| crystal | symmetry | system | functional | average outward relaxation of the first-neighbor shell around the defect [Å] | largest host-atom relaxation distance [Å] |
|---|---|---|---|---|---|
| Mo2Se3Te | P3m1 | neutral Mo vacancy (next to 3 Se and 3 Te), 24-atom cell | r2SCAN+D3(BJ) | -0.063 | 0.112 |
| YScTa2O8 | P2, monoclinic | neutral vacant O site (Va_O) (next to 2 Ta and 1 Y), 24-atom cell | r²SCAN | -0.045 | 0.108 |
| InAlO2 | P63/mmc, hexagonal | neutral vacant Al site (Va_Al), 32-atom cell | PBEsol | 0.167 | 0.171 |
| W2MoSi6 | C222 | neutral W-on-Si antisite (next to 3 Mo, 5 Si and 2 W), 36-atom cell | r²SCAN | 0.024 | 0.069 |
| Ge2SbAsTe5 | P3m1, trigonal | neutral vacant Te site (Va_Te) (next to 3 As), 36-atom cell | rev-vdW-DF2 | -0.009 | 0.306 |
| KNi2Se2 | I4/mmm, tetragonal | neutral vacant K site (Va_K), 25-atom cell | r²SCAN | -0.018 | 0.128 |
| InAlAsSb | P3m1, trigonal | neutral Sb antisite on the In site (Sb_In), 36-atom cell | PBEsol | 0.122 | 0.138 |
| chalcopyrite zinc germanium phosphide | - | neutral vacant Ge site (Va_Ge), 32-atom cell | PBE | -0.117 | 0.122 |
| Cd2Zn6S7Se | P3m1, trigonal | neutral vacant Zn site (Va_Zn) (site 3 of 6), 48-atom cell | PBEsol | -0.018 | 0.127 |
| PdAgCu2 | P4/mmm, tetragonal | neutral vacant Pd site (Va_Pd), 32-atom cell | PBEsol | -0.042 | 0.046 |
| Sn3Si5Ge8 | P1, triclinic | neutral vacant Sn site (Va_Sn) (site 2 of 3), 32-atom cell | PBE | -0.455 | 0.668 |
| LaScAl2O6 | Imm2, orthorhombic | neutral Sc antisite on the La site (Sc_La), 40-atom cell | r²SCAN | -0.207 | 0.347 |
| Sn3PbSe4 | Pm-3m, cubic | neutral Se antisite on the Pb site (Se_Pb), 32-atom cell | PBEsol | -0.073 | 0.073 |
| Sr2NbTiO6 | P4/mmm | neutral O vacancy (next to 1 Nb and 1 Ti), 30-atom cell | r²SCAN | -0.053 | 0.138 |
| Ge2Si5 | Cm, monoclinic | neutral vacant Ge site (Va_Ge) (site 4 of 4), 42-atom cell | PBEsol | -0.394 | 0.690 |
| GST (Ge2Sb2Te5) | Cm, monoclinic | neutral Sb antisite on the Ge site (Sb_Ge) (site 2 of 2), 36-atom cell | PBEsol | 0.078 | 0.164 |